Computed values

an O vacancy with added 2 H near the interface of amorphous Al2O3 on bixbyite In2O3(001), 0.1 Å into the amorphous Al2O3 from interface 1 by HSE (remark: one site in one model; one charge is only metastable; the passivant doesn't stay bonded at the defect; the defect moves or rebonds away from this site; includes a wider rearrangement of the stack; an unsure charge correction; its depth differs with its charge; this method missed its lab check) -> +4/+2 ionization level above the VBM of bixbyite In2O3 2.95 eV